a shorted capacitor of polar (Pca21) Hf0.5Zr0.5O2 (111) between Ir(111) electrodes, 6 cation planes thick, ordered alloy, fcc Ir strained to fit the film, abrupt single-domain model, polarization counted from cubic fluorite, with 1 O added for each outermost cation at its top interface
functional: PBEsol on r2SCAN+rVV10 geometries
remark: not checked against measurements; such voltages were far off in lab checks, mostly with the wrong sign
built-in potential V_bi (n-type Schottky barrier at the top electrode minus that at the bottom, at D = 0): 0.80 V

ferroelectric o-phase (Pca21) Hf0.5Zr0.5O2 (001) layer between two grounded O-terminated RuO2 (100) contacts, 8 cation planes thick, ordered alloy, rutile RuO2 strained to fit the film, abrupt single-domain model, polarization counted from cubic fluorite, with 1/2 H added for each outermost cation at its top interface
functional: RPBE on r2SCAN+rVV10 geometries
remark: not checked against measurements; an electrode reconstructed; sensitive to spin; such voltages were far off in lab checks, mostly with the wrong sign
built-in potential V_bi (n-type Schottky barrier at the top electrode minus that at the bottom, at D = 0): -0.17 V

slab of Pca2_1 Hf0.5Zr0.5O2(111) in contact on both sides with the (111) surface of short-circuited platinum electrodes, 6 cation planes thick, ordered alloy, fcc Pt strained to fit the film, abrupt single-domain model, polarization counted from cubic fluorite, with 1/2 O removed for each outermost cation at its top interface
functional: RPBE on r2SCAN+rVV10 geometries
remark: not checked against measurements; an electrode reconstructed; such voltages were far off in lab checks, mostly with the wrong sign
built-in potential V_bi (n-type Schottky barrier at the top electrode minus that at the bottom, at D = 0): -0.21 V

w-Al0.67Sc0.33N(0001) capacitor (Mo(110) electrodes, shorted, V = 0), 8 cation planes thick, ordered alloy with zigzag chains of the rarer cation, bcc Mo strained to fit the film, abrupt single-domain model, with 1/3 N removed and 1/3 O added for each outermost cation at its top interface
functional: r2SCAN+rVV10
remark: not checked against measurements; such voltages were far off in lab checks, mostly with the wrong sign
built-in potential V_bi (n-type Schottky barrier at the top electrode minus that at the bottom, at D = 0): -0.26 V

ferroelectric o-phase (Pca21) Hf0.5Zr0.5O2 (001) layer between two grounded N-terminated TiN (111) contacts, 8 cation planes thick, ordered alloy, rock-salt TiN strained to fit the film, abrupt single-domain model, polarization counted from cubic fluorite, with 1/2 O added for each outermost cation at its top interface
functional: r2SCAN+rVV10
remark: not checked against measurements; an electrode reconstructed; such voltages were far off in lab checks, mostly with the wrong sign
built-in potential V_bi (n-type Schottky barrier at the top electrode minus that at the bottom, at D = 0): -0.34 V

ferroelectric o-phase (Pca21) Hf0.5Zr0.5O2 (001) layer between two grounded Mo (110) contacts, 8 cation planes thick, ordered alloy, bcc Mo strained to fit the film, abrupt single-domain model, polarization relative to cubic fluorite, Al replacing the metal in the top electrode's first plane
functional: r2SCAN+rVV10
remark: not checked against measurements; an electrode reconstructed; such voltages were far off in lab checks, mostly with the wrong sign
built-in potential V_bi (n-type Schottky barrier at the top electrode minus that at the bottom, at D = 0): -0.60 V